Calculated properties

## BaAs₂Te₄ in Fdd2, orthorhombic
r2SCAN+rVV10 shifted to the HSE06 gap results
refractive index at long wavelengths: 3.58
electronic permittivity: 12.8
refractive index at 589 nm: 4.27
birefringence at long wavelengths: 0.371
birefringence at 589 nm: 1.472
onset of direct absorption at 1 per μm: 1.15 eV

## CaMgTe₂ in Pmmn, orthorhombic
r2SCAN+rVV10 results
electrons per atom (filled shells, Te 5s): 1.9
band centre from the valence band top (filled shells, Te 5s): -10.39 eV
electrons per atom (filled shells, Te 5p): 5.4
band centre from the valence band top (filled shells, Te 5p): -1.94 eV